Calculated properties

- B2NP (I-42d), +1% uniaxial strain along [100]: DFT-r2SCAN lowest zone-centre optic mode frequency (negative when imaginary) 409.9 cm-1, mean κ_lat (T = 300 K) 174.1 W/(m K), κL (⊥ c, 300 K) 179.0 W/(m K), lattice thermal conductivity in the c direction at room temperature 164.4 W/(m K), orientation-averaged phonon thermal conductivity at room temperature for isotopically pure material 187.5 W/(m K)
- GaAl3S3Se3 (R3): DFT-r2SCAN lowest zone-centre optic mode frequency (negative when imaginary) 106.9 cm-1, average high-frequency dielectric constant 8.086, directionally averaged long-wavelength refractive index 2.844
- Al5Cu (C2/m): EAM (force field) lowest zone-centre optic mode frequency (negative when imaginary) 119.5 cm-1
- GaCd2LiS4 (I-42m), +3% biaxial strain in the (001) plane, other dimensions held: DFT-PBEsol lowest zone-centre optic mode frequency (negative when imaginary) 65.12 cm-1
- Al2Zn2CaBa (P-3m1): PET-OMAD-S (machine-learned potential) lowest zone-centre optic mode frequency (negative when imaginary) 67.28 cm-1
- Mg3N2 (R-3c): DFT-r2SCAN lowest zone-centre optic mode frequency (negative when imaginary) 231.1 cm-1, mean κ_lat (T = 300 K) 17.02 W/(m K), κL (⊥ c, 300 K) 16.57 W/(m K), lattice thermal conductivity in the c direction at room temperature 17.93 W/(m K), orientation-averaged phonon thermal conductivity at room temperature for isotopically pure material 17.84 W/(m K)
- GaBF4 (I-42m): DFT-PBEsol lowest zone-centre optic mode frequency (negative when imaginary) 30.25 cm-1
- InAu6 (P4/mmm): DFT-PBEsol lowest zone-centre optic mode frequency (negative when imaginary) 46.09 cm-1, phonon-limited basal-plane resistivity at room temperature 12.03 μΩ-cm, c-axis electron-phonon resistivity at room temperature 10.85 μΩ-cm, λep 0.370, electron mean free path at room temperature 12.08 nm
- Ga2Pt2YSr (P-3m1): DFT-PBEsol lowest zone-centre optic mode frequency (negative when imaginary) 68.83 cm-1
- CuLi2KO2 (I4/mmm): SevenNet-l3i5 (machine-learned potential) lowest zone-centre optic mode frequency (negative when imaginary) -89.55 cm-1
- InAu3 (Pm-3m): PET-MAD-S 1.6 (machine-learned potential) lowest zone-centre optic mode frequency (negative when imaginary) 42.00 cm-1
- HfVPtS6 (P3m1), on the lattice of HfNbPtS6: r2SCAN+rVV10 lowest zone-centre optic mode frequency (negative when imaginary) -208.4 cm-1